Computed values

Formula & Symmetry & Case & Functional & Remark & Energy of formation [eV] \\
\hline
ordered In$_{0.25}$Ga$_{0.25}$Al$_{0.5}$N & Pm & neutral Cu in an interstitial position (Cu$_\text{i}$), vs. pure elements, 32 atoms/cell & AM05 & doubtful: it includes the strain energy of another functional's geometry & 4.97 \\
fluorite-type Al2Cu & Fm-3m & neutral Al vacancy, 24-atom cell, Al-rich & DFT-PBE & doubtful: it includes the strain energy of another functional's geometry & 1.96 \\
ordered Zr$_{0.25}$Ti$_{0.75}$Si$_2$ & Amm2 & neutral Zr-on-Ti antisite (ZrTi) (site 1 of 2), vs. pure elements, 36 atoms/cell & PET-OMAD-S (machine-learned potential) & - & -0.02 \\
TiTaAl$_4$ & Amm2 & neutral Al vacancy (VAl) (site 3 of 4), vs. pure elements, 36 atoms/cell & SevenNet-l3i5 (machine-learned potential) & - & 2.20 \\